Q: What does harmonic transition-state theory on r2SCAN+rVV10//rev-vdW-DF2 give for the surface reaction CH3OH(ads) + F(ads) → CH3O(ads) + HF(ads) on Mo(110) bearing 7.1 preadsorbed F per nm² (1.12 nm² surface supercell) (remark: the same calculation in rev-vdW-DF2 missed its lab check on clean surfaces' barriers; the layer rearranges into a higher form than its reference, and a lower one may exist; an adsorbed state may be short-lived)?
A: The log10 of the backward rate constant in s⁻¹ (300 °C, per site at unit coverages) is 10.0.